Simulation summary

With hybrid DFT (HSE06), we obtain for t-phase ZrO2 (space group P42/nmc) with 12.5 cation% Lu and 12.5 cation% Ta (stress-free, one quasi-random Zr24Lu4Ta4O64 cell) (remark: not checked against measurements) an orientationally averaged ε∞ of 4.66.